Simulation summary

According to r²SCAN, Dy<sub>6</sub>SbO<sub>12</sub> (space group R-3) (remark: 4f levels left out) has a net moment without 4f moments of 1 μB per formula unit, a magnetisation without 4f moments of 0.045 T and a spin polarisation at Fermi level percent without 4f moments of -100.

At the r²SCAN level, Ho5Ga3 (space group P4/ncc) shows a net moment without 4f moments of 0.00 μB per formula unit.

According to r2SCAN+rVV10, Tb<sub>6</sub>FeBi<sub>2</sub> (space group P-62m) has a net moment without 4f moments of 0.00 μB per formula unit.

At the r²SCAN level, Sm<sub>6</sub>Co<sub>2</sub>Ga (space group Immm) shows a net moment without 4f moments of 0.00 μB per formula unit.

According to r2SCAN+rVV10, K<sub>2</sub>TbPuTe<sub>4</sub> (space group P2/m) has a net moment without 4f moments of 0.00 μB per formula unit.

At the r²SCAN level, DyBCO (Dy-123) shows a net moment without 4f moments of 0.00 μB per formula unit.

According to r2SCAN+U, BaEr<sub>2</sub>NiO<sub>5</sub> (space group Immm) has a net moment without 4f moments of 0.00 μB per formula unit.

According to r2SCAN+U, Er<sub>5</sub>V<sub>2</sub>O<sub>12</sub> (space group P-1) has a net moment without 4f moments of 0.00 μB per formula unit.